Computed values

compound	space group	theory	remark	ΔHf [eV/atom]
orthorhombic Hg₂Sn₂STe₃	Pmmm	GAM	-	-0.01
orthorhombic HgMg₂SeTe₂	C222	BLYP	doubtful: it includes the strain energy of another functional's geometry	-0.75